Computed values

With SG4, we obtain for the Ti-Al-Mo-Ni compound TiAlMoNi (space group Cmm2, no. 35) (remark: doubtful: the cell and its end members may not have kept one structure) an enthalpy of mixing ΔH_mix from the P4/mmm end members Ti2MoNi and Al2MoNi of -3.872 meV atom⁻¹.